Calculated properties

When Zr2CoS4 (0 1 0) (Cm) (8.9 Å thick film) is calculated with DFT-HSE06, the largest spin moment on one atom is 1.837 μB.
When Fe7Co2 (10-10) (P-3m1) (3.4 Å thick film) is calculated with DFT-PBEsol, the largest spin moment on one atom is 2.832 μB.
We ran DFT-r2SCAN on gadolinium niobate (P2/c) and found that its largest spin moment on one atom is 6.932 μB.
We ran r²SCAN+D3(BJ)-ATM on Ba2IrZnO6 (Fm-3m) (remark: not the ground state) and found that its largest spin moment on one atom is 1.313 μB.
We ran revPBE0 on Bi at the Hf position (BiHf) in HfPt2S6 (R-3) (substituted fraction x = 1/4) and found that its largest spin moment on one atom is 0.088 μB.
We ran DFT-HSE06 on K2VCl3F (0 1 0) (Immm) (12.2 Å thick film) (remark: not the ground state) and found that its largest spin moment on one atom is 2.425 μB.
We ran HSEsol on Ag2CrBr6 (R-3) and found that its largest spin moment on one atom is 3.071 μB.
We ran HSE12 on Mg3MnO4 (1 0 0) (I4/mmm) (6.4 Å thick film) (remark: not the ground state) and found that its largest spin moment on one atom is 4.397 μB.
We ran HISS on triclinic copper tungstate (1 1 0) (10.3 Å thick film) (remark: not the ground state) and found that its largest spin moment on one atom is 0.819 μB.
When a neutral Cl-site vacancy (VCl) in Sb3O4Cl (P2/c) (32-atom supercell) is calculated with RS-DDH (remark: doubtful: the result may have an error that comes from the set-up or the analysis), the largest spin moment on one atom is 0.051 μB.
We ran DFT-r2SCAN on lead iron tantalate (1 0 0) (I4/m) (5.6 Å thick film) (remark: not the ground state) and found that its largest spin moment on one atom is 3.825 μB.
When L21 TaCo2Al (1 1 0) (4.2 Å thick film) is calculated with HISS, the largest spin moment on one atom is 1.650 μB.
We ran HSE03 on the (100) surface of KMnCl3 (P4/mbm) (3.4 Å film) (remark: not the ground state) and found that its largest spin moment on one atom is 4.569 μB.
We ran DFT-PBEsol on CsRb2IrO4 (I-4m2) and found that its largest spin moment on one atom is 0.745 μB.
When Mn3Sn2S2 (R-3m) is calculated with DFT-PBEsol, the largest spin moment on one atom is 1.689 μB.
We ran DFT-HSE06 on YHo2Cs3Se6 (C2/m) (remark: not the ground state) and found that its largest spin moment on one atom is 3.943 μB.
We ran DFT-r2SCAN on Cr at the Si position (CrSi) in wadsleyite (magnesium orthosilicate) (substituted fraction x = 1/4) (remark: doubtful: two programs disagree under PBEsol) and found that its largest spin moment on one atom is 1.853 μB.
When NiS6F2 (C2/m) is calculated with r²SCAN+rVV10 (remark: not the ground state), the largest spin moment on one atom is 1.664 μB.
We ran DFT-HSE06 on Cu2CoPbSe4 (Fmm2) and found that its largest spin moment on one atom is 2.338 μB.
When the (001) surface of CoTeO3 (Pnma) (5.3 Å film) is calculated with DFT-HSE06 (remark: not the ground state), the largest spin moment on one atom is 2.627 μB.
When SrAgVTe3 (0 1 0) (P2_1/m) (8.4 Å thick film) is calculated with DFT-r2SCAN, the largest spin moment on one atom is 2.337 μB.
When a sheet of TiV2Se6 is calculated with DFT-HSE06, the largest spin moment on one atom is 1.521 μB.
When the (0001) surface of NpCl3 (P63/m) (8.4 Å film) is calculated with DFT-PBEsol, the largest spin moment on one atom is 3.618 μB.
When LiNd2O3H (0 1 0) (Immm) (5.5 Å thick film) is calculated with DFT-PBEsol, the largest spin moment on one atom is 2.858 μB.